DFT results

Task: estimate the r2SCAN+rVV10 result for a neutral missing In atom in ordered In0.5Al0.5I2 [P21/m] (24-atom simulation cell).
Answer: mean outward shift of the defect site's first shell of neighbours 0.211 Å and largest shift of a host atom 1.423 Å

Q: What does DFT-HSE06 give for a neutral missing N atom in silver nitrate (AgNO3) [R-3c] (30-atom simulation cell)?
A: The mean outward shift of the defect site's first shell of neighbours is -0.510 Å and the largest shift of a host atom is 1.114 Å.

Q: What does DFT-r2SCAN give for a neutral Si-on-Sn antisite (site 1 of 7) in Sn7SiGe8 [P1] (32-atom cell)?
A: The mean outward shift of the defect site's first shell of neighbours is -0.157 Å and the largest shift of a host atom is 0.189 Å.

Task: estimate the DFT-r2SCAN result for a neutral missing F atom (3-fold site) in Ba2CuF6 [Cmce] (36-atom simulation cell).
Answer: mean outward shift of the defect site's first shell of neighbours -0.041 Å and largest shift of a host atom 0.346 Å

Task: estimate the DFT-r2SCAN result for a neutral missing Zn atom (next to 1 Ca, 4 Ir and 5 Zn) in CaIr4Zn8 [I4/mmm] (26-atom simulation cell).
Answer: mean outward shift of the defect site's first shell of neighbours -0.057 Å and largest shift of a host atom 0.753 Å

Q: What does DFT-r2SCAN give for a neutral S vacancy (site 1 of 2) in Zr2InS4 [P2/m] (28-atom cell)?
A: The mean outward shift of the defect site's first shell of neighbours is 0.359 Å and the largest shift of a host atom is 0.386 Å.

Task: estimate the DFT-r2SCAN result for a neutral missing Pt atom (site 2 of 4) in Hf2Pt9Ga [P4/mmm] (24-atom simulation cell).
Answer: mean outward shift of the defect site's first shell of neighbours -0.026 Å and largest shift of a host atom 0.051 Å

Q: What does DFT-r2SCAN give for a neutral missing Sn atom (site 1 of 3) in In2Sn3S7 [P21/m] (48-atom simulation cell)?
A: The mean outward shift of the defect site's first shell of neighbours is 0.079 Å and the largest shift of a host atom is 0.982 Å.

Task: estimate the DFT-r2SCAN result for a neutral Mn-on-Ge antisite (site 1 of 3) in HfMn6Ge6 [P6/mmm] (39-atom simulation cell).
Answer: mean outward shift of the defect site's first shell of neighbours 0.045 Å and largest shift of a host atom 0.153 Å

Task: estimate the DFT-r2SCAN result for a neutral missing Cu atom (site 2 of 4) in Cu9ZnGa2 [P4/mmm] (48-atom simulation cell).
Answer: mean outward shift of the defect site's first shell of neighbours -0.031 Å and largest shift of a host atom 0.067 Å

Task: estimate the DFT-r2SCAN result for a neutral missing Ga atom in Mg7In2Ga [P3m1] (70-atom simulation cell).
Answer: mean outward shift of the defect site's first shell of neighbours -0.070 Å and largest shift of a host atom 0.574 Å

Q: What does DFT-HSE06 give for a neutral missing Ni atom in nickel selenite (NiSeO3) [Pnma] (40-atom simulation cell) (remark: not the ground state)?
A: The mean outward shift of the defect site's first shell of neighbours is 0.214 Å and the largest shift of a host atom is 0.327 Å.

Task: estimate the DFT-r2SCAN result for a neutral missing Si atom (next to 1 Mo, 5 Si and 4 W) in TaWMoSi6 [I4mm] (36-atom simulation cell).
Answer: mean outward shift of the defect site's first shell of neighbours -0.017 Å and largest shift of a host atom 0.135 Å

Task: estimate the DFT-PBEsol result for a neutral missing Si atom (next to 3 Si and 1 Sn) in ordered Sn0.5Ge0.125Si0.375 [R3m] (32-atom simulation cell).
Answer: mean outward shift of the defect site's first shell of neighbours -0.474 Å and largest shift of a host atom 2.006 Å

Q: What does DFT-r2SCAN give for a neutral missing Ag atom in Ca2NiAgC [P4/mmm] (30-atom simulation cell)?
A: The mean outward shift of the defect site's first shell of neighbours is -0.009 Å and the largest shift of a host atom is 0.042 Å.

Task: estimate the DFT-r2SCAN result for a neutral Nb-on-Ta antisite in ordered Ta0.5Nb1.5C [Pmn21] (24-atom simulation cell).
Answer: mean outward shift of the defect site's first shell of neighbours 0.009 Å and largest shift of a host atom 0.011 Å